r2SCAN run on amorphous In-Ga-Zn oxide (In:Ga:Zn = 2:2:1), O atom (bonded to 1 In and 2 Ga; 2.88 Å from the defect) at interstitial H (charge +1; as a hydroxyl; nearest metals Ga at 2.4 Å, Ga at 2.4 Å, In at 2.9 Å, In at 3.1 Å and Ga at 3.1 Å) (remark: not checked against measurements; a learned potential made the glass; without the cell's charged background, about 0.2 eV higher per unit of positive charge; with the core hole its sign may differ) finished: initial-state contribution to the O 1s binding energy shift from the average over O atoms in the defect-free film = 0.44 eV, ΔEB(O 1s, initial state) with respect to the same site in the defect-free cell = -0.02 eV
r2SCAN run on In-Ga-Zn oxide (amorphous, 1:3:6 metal atomic ratio), O atom (neighbours Ga at 1.89 Å (which has 4 O), Ga at 1.97 Å (3 O), Zn at 2.15 Å (5 O), Zn at 2.18 Å (4 O); 2.55 Å from the defect) at an O vacancy holding one H (charge -1; as H on metal; the missing O was bonded to 2 Ga and 1 Zn; nearest metals Ga at 1.8 Å, Zn at 2.0 Å, Ga at 2.4 Å, Zn at 2.5 Å and Zn at 3.1 Å) (remark: not checked against measurements; a learned potential made the glass; it may ionize in a larger cell; metals trap two of the electrons, and in HSE06 such forms are almost never as stable as charge +1; without the cell's charged background, about 0.2 eV higher per unit of positive charge; with the core hole its sign may differ) finished: initial-state contribution to the O 1s binding energy shift from the average over O atoms in the defect-free film = 0.17 eV, ΔEB(O 1s, initial state) with respect to the same site in the defect-free cell = -0.33 eV